Calculated properties

crystal  symmetry  case  theory  remark  result  measured
o-hafnium(IV) oxide  Pca2_1  -  PBE  -  computed band gap 4.35 eV  HfO2 (monoclinic, P21/c): band gap 6.0 eV (approximate)
ThNiIn intermetallic  P-62m  Pt dopant on a Ni site (next to 3 In and 6 Th), 11.1% Pt doping  r2SCAN+SOC  -  DOS within ~0.4 eV of EF 0.553 states/eV per atom  -
CuCdHfSnO6  R3  -  PBEsol  -  theoretical density 7.847 g/cc; average nearest-neighbour interatomic distance 2.065 angstrom; a 5.410 angstrom; c 14.25 angstrom; mean bond length at the Sn site for 6-fold coordination 2.089 angstrom; mean bond length at the Hf site for 6-fold coordination 2.094 angstrom  -
ε-FeSi  P213  (001) surface, 11.2 Å film  PBE  doubtful  average nearest-neighbour interatomic distance 2.300 angstrom; slab thickness between the outermost nuclei 9.667 angstrom; min. internuclear distance 2.280 angstrom  -
ordered Sn0.25Si0.75  C2  -  r²SCAN  -  a 9.749 angstrom; lattice parameter b 7.006 angstrom; c 6.933 angstrom  -
scandium orthoaluminate(001) surface  C2/m  11.5-Å-thick slab  PBE  -  conduction band minimum below the vacuum level 3.08 eV  -
α-cristobalite silicon(IV) oxide(001) surface  P4_12_12  10.7-Å-thick slab  PBE  -  average nearest-neighbour interatomic distance 1.600 angstrom; slab thickness between the outermost nuclei 9.862 angstrom; min. internuclear distance 1.523 angstrom  -
ordered MoS1.75Se0.25  P3m1  -  PBE+D3(BJ)  -  bulk modulus 61 GPa  -
ordered GaP0.75As0.25  P-4m2  neutral P-site vacancy (site 2 of 2), vs. pure elements, 32 atoms/cell  optB88-vdW  doubtful: it includes the strain energy of another functional's geometry  formation energy 3.12 eV  -
Ta2NbN3 (tantalum niobium nitride)  P3  Sb dopant on a Ta site (site 4 of 4), 25% Sb doping  optB88-vdW  -  DOS within ~0.4 eV of EF 0.288 states/eV per atom  -
In6AlGaN8 (indium aluminum gallium nitride)  Cm  -  GFN1-xTB (tight binding)  -  longitudinal sound velocity vl (polycrystalline) 4.638 km s⁻¹; polycrystalline shear wave velocity 2.374 km s⁻¹; ΘD (elastic) 313.9 K  -
D022 titanium trialuminide(100) surface  I4/mmm  7.6-Å-thick slab  PET-OMAD-S (machine-learned potential)  -  surface energy γ 1.88 J/m2  -
pentascandium octachloride  C2/m  nanosheet, layer count 2  LDA  -  DOS within ~0.2 eV of EF 0.426 states/eV per atom  -
CdI2-type palladium ditelluride(10-10) surface  -  17.7-Å-thick slab  LDA  doubtful: it includes the strain energy of another functional's geometry  surface energy γ 0.80 J/m2  -
WMoS4  P-3m1  neutral Mo vacancy, 48-atom cell  HSE06  doubtful: the moment doesn't fit the electron count, so bands are partly filled on this k-mesh  net μ_spin per cell 1.616 μ_B; maximum local spin moment 0.155 μ_B  -
NaCl-type rubidium bromide  -  neutral Rb self-interstitial, supercell of 32 atoms  PBEsol  doubtful: the moment doesn't fit the electron count, so bands are partly filled on this k-mesh  net μ_spin per cell 0.750 μ_B; maximum local spin moment 0.010 μ_B  -
ordered Cs0.5Rb0.5Cl(110) surface  P4/mmm  13.5-Å-thick slab  HSE06@PBE  -  ionization potential 6.75 eV  -
PtCrSb2 (platinum chromium antimonide)  -  (10-10) surface slab, thickness of about 7 Å, with substitution of the outermost Sb by As  PBEsol  -  vacuum work function 4.89 eV  -
rhenium  P6_3/mmc  -  PBEsol  -  volume 14.6 Å3/atom  -
NaGaTe2 (sodium gallium telluride)  I-42d  -  PET-MAD-S 1.6 (machine-learned potential)  -  formation energy -0.74 eV/atom  -
TiMoN2  P-3m1  -  PBEsol  -  a 2.832 angstrom; c 5.528 angstrom; theoretical density 7.434 g/cc; average nearest-neighbour interatomic distance 2.127 angstrom; min. internuclear distance 2.113 angstrom  -
ordered ZnS0.5Se0.5  R3m  neutral Zn-site vacancy (next to 3 S and 1 Se), supercell of 28 atoms  PBEsol  -  computed largest eigenvalue gap in the neighborhood of the Fermi level 1.714 eV; computed gap between the highest occupied and lowest unoccupied levels 0.000 eV  -
Bi2SbAsSeTe5  Pm  nanosheet, 1 ML  PBE+D4  -  cleaving energy 0.45 J/m2  -
Pd5InP  P4/mmm  As substituting for P, 1 in 4  PBEsol  -  DOS within ~0.4 eV of EF 0.212 states/eV per atom  -